At the DFT (r2SCAN) level, orthorhombic Ba3FeO5 (#72) shows a largest atomic moment of 2.81 μB, a magnetisation of 0.00 T and a lead of parallel spins over the best other order of -2 meV per magnetic atom.

At the DFT (PBEsol) level, orthorhombic TmTi3Bi4 (#69) (remark: 4f moments left out) shows a magnetic moment of 0.00 μB per atom.

At the DFT (r2SCAN) level, trigonal TaNbC (#156) shows a density of 11.33 g/cm³, an energy above competing phases of -3 meV/atom, a cohesive energy of 7.98 eV/atom and a states at Fermi level of 0.23 per eV per atom.

Measurements on AgBi3S5 (C2/m) find a formation enthalpy of -0.3724 eV/atom (298 K, EMF). According to DFT (r2SCAN), AgBi3S5 (C2/m) has a formation energy of -0.38 eV per atom.